formula & space group & case & method & remark & result \\
\hline
Ti$_{2}$Sn & Pnma, #62 & - & r²SCAN & - & electronic DOS in a window of about ±0.4 eV centered on the Fermi energy 0.935 states/eV per atom \\
TiW2 & I4/mmm & (101) surface, 11.9 Å film & EAM (force field) & - & surface energy per unit area 2.39 J/m^2 \\
IrRhCo2 & I-4m2 & (100) surface, 3.6 Å film & r²SCAN & - & surface energy per unit area 2.33 J/m^2 \\
YRh$_{2}$As$_{2}$ & P4/nmm, #129 & - & OFR2 & doubtful: it includes the strain energy of another functional's geometry & ΔH$_{f}$ -0.90 eV per atom \\
Zr$_{8}$C$_{3}$N$_{5}$ & Cm, #8 & neutral zirconium vacancy (V$_{\mathrm{Zr}}$) (site 3 of 8), 48-atom cell, from the pure elements & r2SCAN+rVV10 & - & formation energy 5.54 eV \\
Ta$_{2}$Rh$_{2}$In & - & thin (001)-oriented layer, about 8 Å thick (on the ordered crystal's own axes), with V for the outermost Ta & rVV10 & - & electronic DOS in a window of about ±0.2 eV centered on the Fermi energy 1.364 states/eV per atom; spin polarisation near the Fermi level 74.99 %; largest on-site spin moment 1.901 μ_B \\
MnAu$_{4}$Ag & P4/mmm, #123 & (101) slab, 9.4 Å film & r2SCAN+rVV10 & not the ground state; doubtful: it includes the strain energy of another functional's geometry & surface energy per unit area 1.57 J/m^2 \\
SrAu$_{3}$Ag$_{2}$ & P6/mmm, #191 & substitutional lithium impurity at the gold site (Li$_{\mathrm{Au}}$), 1 in 18 & HSE & - & substitution energy -0.29 eV \\
Fe$_{4}$RhPd$_{4}$ & I4/mmm, #139 & - & PET-OMat-S (machine-learned potential) & - & arithmetic mean of the Voigt and Reuss shear moduli 57.55 GPa; aggregate Young's modulus Y (VRH) 153.7 GPa; elastic constant C$_{11}$ 250.6 GPa; elastic constant C$_{12}$ 100.1 GPa; elastic constant C$_{13}$ 127.4 GPa; elastic constant C$_{33}$ 193.5 GPa \\
InNbO4 & P2/c & (010) surface, 17.4 Å film & r²SCAN & - & theoretical direct band gap 3.801 eV \\
ordered Hf$_{0.25}$Zr$_{0.75}$Sb$_{0.5}$As$_{0.5}$ & P3m1, #156 & substitutional bismuth impurity at the arsenic site (Bi$_{\mathrm{As}}$) (next to 6 Zr), 1 in 8 & HSE12 & - & electronic DOS in a window of about ±0.4 eV centered on the Fermi energy 0.240 states/eV per atom \\
CdZnTe2 & Pmc21 & (110) surface, 7.7 Å film & PBEsol+D3(BJ) & - & ionization potential (IP) 5.34 eV \\
W3P & C2 & Te substituting for P, 1 in 8 & r²SCAN & - & electronic DOS in a window of about ±0.4 eV centered on the Fermi energy 0.591 states/eV per atom \\
ordered Mg$_{0.125}$Cd$_{0.125}$Zn$_{0.75}$Se & P-4m2, #115 & - & HSE & - & theoretical largest energy gap near the Fermi level 2.361 eV; theoretical occupied-unoccupied gap 2.361 eV \\
ScPdGa & P-6m2, #187 & (11-20) slab, 6.5 Å film & HSE & - & theoretical E$_{g}$ 0.00 eV \\
Ba$_{2}$Zr$_{3}$O$_{8}$ & C2/m, #12 & (110) slab, 17.2 Å film & GGA-PBEsol & - & ionization potential (IP) 5.08 eV \\
AlSiP3 & Pnma & (001) surface, 9.1 Å film & HSE12s & - & theoretical E$_{g}$ 0.73 eV \\
Mo$_{3}$Ir$_{2}$Cu$_{3}$ & R32, #155 & neutral copper vacancy (V$_{\mathrm{Cu}}$), 32-atom cell, from the pure elements & HSE & doubtful: it includes the strain energy of another functional's geometry & formation energy 0.89 eV \\
Bi$_{3}$InSb$_{2}$Te$_{9}$ & Cm, #8 & 2D form, 1 layer & r2SCAN+D3(BJ) & doubtful & ionization potential (IP) 5.34 eV \\
Ba$_{4}$Li$_{3}$AgCu$_{4}$As$_{8}$ & I-42m, #121 & - & HSE & - & electronic DOS in a window of about ±0.4 eV centered on the Fermi energy 0.301 states/eV per atom; excess enthalpy over a mechanical mixture of P4/nmm BaAgCuAs$_{2}$ and P4/nmm BaLiCuAs$_{2}$ -6.330 meV per atom \\
ordered MoS$_{0.5}$Te$_{1.25}$Se$_{0.25}$ & Pm, #6 & - & SCAN+rVV10 & - & atomic volume 22.9 A^3/atom \\
Mg2Rh5B4 & Fmmm & - & GGA-PBEsol & - & ΔH$_{f}$ -0.43 eV per atom \\
CaPbGeO$_{4}$ & Fdd2, #43 & - & r²SCAN & - & ε$_{∞}$ (isotropic average) 4.151; directionally averaged long-wavelength refractive index 2.037 \\
Ag$_{2}$SnSe$_{3}$ & Imm2, #44 & (010) slab, 6.3 Å film & r²SCAN & - & ionization potential (IP) 5.27 eV \\
In2Si2O7 & C2/m & Pb substituting for In, 1 in 6 & r2SCANh & - & theoretical largest energy gap near the Fermi level 2.331 eV; theoretical occupied-unoccupied gap 1.040 eV; net magnetic moment of the simulation cell (spin only) 1 μ_B; largest on-site spin moment 0.290 μ_B \\
La$_{5}$Ag$_{4}$Cu & P4/mmm, #123 & (101) slab, 10.8 Å film & HSE & - & theoretical E$_{g}$ 0.00 eV \\
CoNi2InSb & P-6m2 & Sn substituting for In, 1 in 6 & GGA-PBEsol & - & electronic DOS in a window of about ±0.4 eV centered on the Fermi energy 0.813 states/eV per atom; spin polarisation near the Fermi level -7.47 %; largest on-site spin moment 0.250 μ_B \\
monoclinic Y$_{2}$O$_{3}$ & - & substitutional silicon impurity at the oxygen site (Si$_{\mathrm{O}}$) (site 3 of 5), 1 in 27 & MACE-MPA-0 (machine-learned potential) & - & substitution energy 9.68 eV \\
ordered Cd$_{0.5}$Hg$_{0.5}$Se$_{0.75}$Te$_{0.25}$ & P3m1, #156 & neutral mercury-on-cadmium antisite (Hg$_{\mathrm{Cd}}$) (next to 1 Se and 3 Te), 32-atom cell & HSE & - & theoretical occupied-unoccupied gap 0.068 eV \\
Bi2O2Te & I4/mmm & H substituting for O, 10% H & mBEEF & - & electronic DOS in a window of about ±0.4 eV centered on the Fermi energy 0.188 states/eV per atom \\
Pt5NiGeSi2 & Amm2 & (010) surface, 17.3 Å film & GGA-PBEsol & - & surface energy per unit area 1.79 J/m^2 \\
SnGe$_{2}$Te$_{6}$ & C2/c, #15 & - & MS1 & doubtful: it includes the strain energy of another functional's geometry & ΔH$_{f}$ 0.00 eV per atom \\